First-principles data

Formula  Case  Method  Remark  N-Si bond length in the transition state (breaking bond) [Å]  Imaginary frequency of the transition state (magnitude, rigid slab) [1/cm]  q_Bader(ads) at the TS [e]  Zero-point energy contribution to the forward activation barrier [eV]
splitting of adsorbed SiCl2N(C(CH3)(NCH3))(CH3) into surface-bound SiCl2 and N,N'-dimethylacetamidinate fragments on the CoSi(100) face terminated by both cobalt and silicon  Me-amd: N,N'-dimethylacetamidinate  rev-vdW-DF2  -  2.41  113  -0.44  -0.02
decomposition of surface-bound SiI3N(CH3)2 to surface-bound N(CH3)2 and SiI3 on silicon-terminated Mo3Si(110)  -  rev-vdW-DF2  -  2.85  38  -1.05  -0.04
SiF3N(CH3)2* → N(CH3)2* + SiF3* on TiSi2(021) (C49, Si-term., a < c < b)  -  rev-vdW-DF2  DFT didn't follow the whole path  2.24  124  -0.81  -0.02
decomposition of surface-bound SiN(CH3)2 to surface-bound N(CH3)2 and silicon adatom on Mo(110)  -  rev-vdW-DF2  -  2.56  175  -0.54  -0.06
the reaction Si(CH3)2(N(C(CH3)(NCH(CH3)2))(CH(CH3)2))* → iPr-amd* + Si(CH3)2* on Cu(111)  iPr-amd: N,N'-diisopropylacetamidinate  rev-vdW-DF2  -  2.79  122  -0.18  -0.06
surface reaction SiCl2N(C(CH3)(NCH3))(CH3)(ads) → Me-amd(ads) + SiCl2(ads) on RuSi(110) (CsCl structure type, Ru/Si termination)  Me-amd: N,N'-dimethylacetamidinate  rev-vdW-DF2  -  2.78  71  -0.41  -0.02